NbS2 (P-3m1) | PBE+D3(BJ) | density of states within about 0.2 eV of the Fermi level 0.532 states/eV per atom | mean Fermi velocity 4.918 10⁵ m/s
Au3Ag2Sn (C2/m), -1.5% biaxial strain in the (001) plane | PBE | density of states within about 0.2 eV of the Fermi level 0.222 states/eV per atom
Cs2Ba3Sr3 (R3m), +2% uniaxial strain along [0001] | PBE | density of states within about 0.2 eV of the Fermi level 1.659 states/eV per atom | energy relative to the unstrained cell 1.085 meV/atom | uniaxial stress, positive in tension 0.308 GPa
VNbMo2 (P2/m) | TPSS | density of states within about 0.2 eV of the Fermi level 0.714 states/eV per atom | mean Fermi velocity 5.336 10⁵ m/s
KHg2 (Imma), -1.2% uniaxial strain along [100] | PBE | density of states within about 0.2 eV of the Fermi level 0.503 states/eV per atom | energy relative to the unstrained cell 0.174 meV/atom | uniaxial stress, positive in tension -0.119 GPa
CuIn (R-3m) | PBEsol | density of states within about 0.2 eV of the Fermi level 0.409 states/eV per atom
CuCdGaO3 (P3m1), on the lattice of CuCdInO3 | SCAN | density of states within about 0.2 eV of the Fermi level 0.272 states/eV per atom
cubic perovskite BaCrO3 | SCAN (remark: not the ground state) | density of states within about 0.2 eV of the Fermi level 0.706 states/eV per atom | spin polarisation near the Fermi level 100 % | largest spin moment on one atom 2.111 μB